[DFT-PBEsol] Ir (Fm-3m), randomly placed Sn atoms on Ir sites, 12.0 per 100 lattice sites: typical distance from Sn to the nearest Sn = 2.98 Å, typical distance from Sn to the nearest Ir = 2.70 Å, typical distance from Ir to the nearest Ir = 2.67 Å
[DFT-PBEsol] Ta (Im-3m), randomly distributed Sn_Ta substitutional defects, concentration of 12.0 per 100 host sites: typical distance from Sn to the nearest Sn = 3.28 Å, typical distance from Sn to the nearest Ta = 2.85 Å, typical distance from Ta to the nearest Ta = 2.78 Å